First-principles data

formula; symmetry; case; functional; remark; a_iso(⁷³Ge) [MHz]; anisotropic ⁷³Ge hyperfine coupling constant b (A∥ = a + 2b) [MHz]
diamond-cubic Ge; -; S-vacancy complex (V_Ge–S_Ge), at the measured lattice, charge -1, spin 1/2, about Cs symmetry, nucleus: Ge with 3 Ge at 2.48 to 2.53 Å, with the most spin, mean of 2 alike; DFT-HSE06; "probably depends on the cell's size; sensitive to the k-mesh; the isotropic part lacks core polarization"; -188; -6.71
alpha-quartz GeO2; P3121; Al on Ge's site next to Al on Ge's site, charge -1, spin 1/2, about C1 symmetry, nucleus: Ge with 4 O at 1.70 to 1.75 Å, 4.35 Å from the atom with the most spin; PBEsol on HSE06 geometries; the isotropic part lacks core polarization; 1.40; -0.07